First-principles data

[r2SCAN+SOC] Al1 Mo1 N2 Ta2 [P2_1/m]: average DOS within approximately ±0.4 eV of the Fermi level = 0.361 states/eV per atom
[PBEsol] Ca4AuAg2 [R-3m], Cu substituting for Ag, 1 in 8: average DOS within approximately ±0.4 eV of the Fermi level = 0.678 states/eV per atom
[r2SCAN+SOC] Ga1 La1 Pd4 Zn7 [Cm], far pair (remark: doubtful: the cells may differ in a second way, such as a distortion that only some of them made, so their differences needn't come from the stated change): average DOS within approximately ±0.4 eV of the Fermi level = 0.441 states/eV per atom
[r2SCAN] Hf3ZrC4 [Pm-3m], neutral C vacancy (next to 4 Hf and 2 Zr), 32-atom cell: average DOS within approximately ±0.4 eV of the Fermi level = 0.173 states/eV per atom
[PBEsol] Au1 Ga4 Ge3 Sr2 [P-4m2]: average DOS within approximately ±0.4 eV of the Fermi level = 0.312 states/eV per atom
[LDA] D019 Ti3Sn, Nb on the Sn site, 1 in 6: average DOS within approximately ±0.4 eV of the Fermi level = 1.292 states/eV per atom
[LDA] Hf4CoAg [P4/mmm]: average DOS within approximately ±0.4 eV of the Fermi level = 0.776 states/eV per atom, maximum spin magnetic moment on a single atom = 0.003 μ_B
[PBEsol] Cu3 Pt4 Sn1 [I4/mmm]: average DOS within approximately ±0.4 eV of the Fermi level = 0.380 states/eV per atom